{"compound": "ZnGa2SnAs4", "space_group": "I-4", "system": "(101) surface", "method": "DFT (r2SCAN)", "surface energy [J/m²]": 0.81}
{"compound": "Po2Te", "space_group": "P3112, #151", "method": "optB86b-vdW", "formation energy [eV per atom]": 0.00}